DFT results

| formula | case | functional | minimum Mn–O(phosphoryl) bond distance [angstrom] | longest Mn–phosphoryl O bond length [angstrom] | Mn–O(hydroxide) bond distance [angstrom] | shortest manganese–water bond length [angstrom] | length of the longest manganese–water bond [angstrom] |
|---|---|---|---|---|---|---|---|
| [Mn(C2H5O7P2)(OH)(H2O)3]⁻ dissolved in water | octahedral, quintet, ligand bound by 2 phosphoryl O, protonated at alcohol O and phosphoryl O; ligand, in any protonation state: 1-hydroxyethane-1,1-diphosphonate | B3LYP-D4/C-PCM with no outer waters | 1.900 | 1.982 | 1.834 | 2.110 | 2.259 |